First-principles data

PBEsol gives the (110) surface of Zr2PdGa (P4/mmm) (10.7 Å film) a work function of 3.91 eV.
SOGGA predicts that the (010) surface of La2ZnRhO6 (P21/c) (11.3 Å film) has a work function of 4.94 eV.
PBEsol predicts that the NbNi2Al5(100) surface (I4/mmm) (3.9 Å film) has a work function of 4.46 eV.
r2SCAN+rVV10 predicts that the (010) surface of Fe2PtNi4 (Cm) (5.1 Å film) has a work function of 4.51 eV.
PBEsol gives the Rb2Pt3S4(110) surface (Fmmm) (11.0 Å film) a work function of 4.16 eV.
HSE06 gives the Ta2Pd(100) surface (Fmmm) (12.7 Å film) a work function of 3.88 eV.
vdW-DF2 predicts that the YNbSi(100) surface (I4/mmm) (7.9 Å film) has a work function of 3.14 eV.
r2SCAN gives a (110) slab of RuB (ruthenium monoboride) (I41md) (6.0 Å film) a work function of 4.18 eV.
r2SCAN+rVV10 predicts that the YTi2Co2(100) surface (I4/mmm) (8.2 Å film) has a work function of 3.85 eV.
Measurements on VO2 (P21/c) find a work function of 4.81 eV. HSE06 predicts that the (110) surface of rutile VO2 (P42/mnm) (9.6 Å film) has a work function of 6.27 eV.
N12 gives the La3Cu4P4O2(101) surface (I4/mmm) (11.8 Å film) a work function of 3.93 eV.
HSE06 predicts that the AuAgCu2(110) surface (Pmmm) (4.4 Å film) (remark: doubtful) has a work function of 4.84 eV.